Simulation summary

formula	system	theory	remark	¹⁷O quadrupole coupling constant (C_Q) [MHz]	asymmetry parameter of the nuclear quadrupole interaction
amorphous InGaZnO₄ (a-InGaZnO₄)	O atom (bonded to 1 In and 2 Ga at 1.88 to 2.20 Å), no defects, quench #3	r2SCAN meta-GGA	such values missed their lab check; a learned potential made the glass	4.10	0.57